Computed values

Formula, Space group, Case, Method, Remark, Result
zinc-blende InP, F-43m, "Ge on P's site, net spin 1 μB at charge 0 and 0 μB at charge -1", HISS, such values missed their lab check, "accepting-mode phonon energy ħΩ for charge state 0, along the 0/-1 configuration coordinate 15 meV; reorganisation energy λ for q = -1, starting at the q = 0 equilibrium geometry 0.32 eV; dimensionless Huang–Rhys coupling constant S for the defect relaxing in charge state -1 from its charge 0 geometry 15; accepting-mode phonon energy ħΩ for charge state -1, along the 0/-1 configuration coordinate 20 meV; spectral width of the emission at T = 0 K (e⁻ capture, initial q = 0) 0.20 eV"
HfZrO4, Pc, "La on Zr's site, net spin 3 μB at charge +2 and 2 μB at charge +1", DFT-r2SCAN, the same atoms are lower as another defect; the spin is unsure; one charge would lose its carrier to a band; such values missed their lab check, "accepting-mode phonon energy ħΩ for charge state +2, along the +2/+1 configuration coordinate 23 meV; reorganisation energy λ for q = +1, starting at the q = +2 equilibrium geometry 0.85 eV; dimensionless Huang–Rhys coupling constant S for the defect relaxing in charge state +1 from its charge +2 geometry 22; accepting-mode phonon energy ħΩ for charge state +1, along the +2/+1 configuration coordinate 30 meV; spectral width of the emission at T = 0 K (e⁻ capture, initial q = +2) 0.39 eV"
alpha-quartz silica, -, "(Liᵢ + Mg_Si) complex, net spin 1 μB at charge +2 and 2 μB at charge +1, in a metastable form at charge +1", DFT-HSE06, it has rearranged away from the named sites; the same atoms are lower as another defect; a lower electronic state was found; one vibration describes it poorly; such values missed their lab check, "accepting-mode phonon energy ħΩ for charge state +2, along the +2/+1 configuration coordinate 60 meV; dimensionless Huang–Rhys coupling constant S for the defect relaxing in charge state +1 from its charge +2 geometry 310; accepting-mode phonon energy ħΩ for charge state +1, along the +2/+1 configuration coordinate 14 meV; spectral width of the emission at T = 0 K (e⁻ capture, initial q = +2) 1.06 eV"
zinc-blende cadmium telluride, -, "point defect V_Cd, net spin 0 μB at charge 0 and 1 μB at charge -1", HISS, one charge is never the lowest (negative U); one vibration describes it poorly; such values missed their lab check, "accepting-mode phonon energy ħΩ for charge state 0, along the 0/-1 configuration coordinate 18 meV; dimensionless Huang–Rhys coupling constant S for the defect relaxing in charge state -1 from its charge 0 geometry 110; accepting-mode phonon energy ħΩ for charge state -1, along the 0/-1 configuration coordinate 14 meV"